First-principles data

When ScAgTe2 [P-4m2] is calculated with BEEF-vdW (remark: doubtful: it relaxed to a cell whose proportions differ from the given one's by over 8%), the calculated min. direct gap is 1.986 eV. We ran HSE06 on wurtzite boron phosphide and found that its calculated Eg is 1.8 eV. In the lab, BP (zinc blende, F-43m) shows a band gap of 2.0 eV. We ran MACE-MPA-0 (machine-learned potential) on LuBiO4 [P2/c] and found that its softest optical mode frequency at q = 0 (negative if unstable) is 65.72 cm-1. We ran r2SCAN+rVV10 on Lu5YO9 (lutetium yttrium oxide) [P3m1] and found that its direction-averaged hole mass mh (harmonic mean) is 1.058 m_e. When CsAuMnTe2 (cesium gold manganese telluride) [Cmme] (on the lattice of CsAuHgTe2) is calculated with HSE06, the average nearest-neighbor distance is 2.930 Å and the Mn-site bond length averaged over the 4 nearest neighbours is 2.818 Å. When CoAl4 [I4/mmm] (+1.12% shear strain between [110] and [001]) is calculated with r2SCAN, the N(E) within ~0.2 eV of EF is 0.386 states/eV per atom, the unscreened plasma energy averaged over polarisation directions is 6.497 eV, the mean ρ0 × λ over crystal directions is 9.877 10⁻¹⁶ Ω m², the E_strain is 0.342 meV per atom and the shear stress σs is 0.701 GPa. When Ru2Ni2LaBaGe4 [C222] is calculated with PBEsol, the softest optical mode frequency at q = 0 (negative if unstable) is 71.78 cm-1. When WFeCoSi (tungsten iron cobalt silicide) [F-43m] is calculated with PET-OMat-S (machine-learned potential), the cell volume per atom is 12 Å³ per atom.